| crystal | space group | system | theory | remark | result |
|---|---|---|---|---|---|
| Zn4P2S | P4_2/nmc | (103) facet | r2SCAN+rVV10 | - | surface formation energy 0.72 J/m2 |
| Fe2Ni2PdAs4 | Pmn2_1 | - | r2SCAN+rVV10 | - | density ρ 8.27 g/cm³; decomposition energy ΔEd (compound minus competing phases) 43 meV per atom; cohesive energy (E_coh) 4.26 eV/atom; total density of states (TDOS) at EF 0.41 per eV per atom |
| Ti3N4 | C2/m | - | r²SCAN | - | theoretical Eg (direct) 1.23 eV |
| FeSc3O6 | Pna2_1 | - | HSE | - | maximum on-site magnetic moment 3.80 μ_B; magnetization 0.00 T; lowest energy among non-FM spin configurations, referenced to FM -131 meV per magnetic atom |
| LiCuFe3Se4 | P-43m | - | HSE | - | theoretical band gap Eg 2.04 eV |
| Zn4O2NF | I-4 | - | r²SCAN | - | volume per atom 12.4 A^3/atom |
| InSn3Sb | C2/m | - | r²SCAN | - | density ρ 5.53 g/cm³; decomposition energy ΔEd (compound minus competing phases) 57 meV per atom; cohesive energy (E_coh) 2.99 eV/atom; total density of states (TDOS) at EF 0.01 per eV per atom |
| Na4SrLa3Ta2V6O24 | R32 | double counting: following, bands: r2scan, kelvin: 600 | r2SCAN+DMFT at 600 K, paramagnetic | - | paramagnetic DMFT band gap 0.0 eV; largest instantaneous local magnetic moment along one axis from DMFT 1.61 μ_B |
| Sr2Ti2AsF5 | P2/c | - | r2SCAN+U | - | volume per atom 16.6 A^3/atom |
| Mn(NH2)2 | I-42d | - | r2SCAN+rVV10 | - | density ρ 2.22 g/cm³; decomposition energy ΔEd (compound minus competing phases) 63 meV per atom; cohesive energy (E_coh) 3.57 eV/atom |
| Ce2MnSe4 | P2_1 | (11-1) facet | r²SCAN | may be polar | surface formation energy 0.47 J/m2 |
| SbBS3 | P213 | no spin | r2SCAN+rVV10 | - | volume per atom 27.4 A^3/atom |
| PdIn2GeTe5 | P3m1 | - | r2SCAN+rVV10 | - | theoretical band gap Eg 0.00 eV |
| SiP2O7 | P2_1 | - | r²SCAN | - | bulk modulus B0 111 GPa |
| FeCo2Pt3 | Cmmm | - | r²SCAN | - | volume per atom 13.6 A^3/atom |
| MgZnS2 | Pmc21 | - | r2SCANh | - | theoretical band gap Eg 3.94 eV |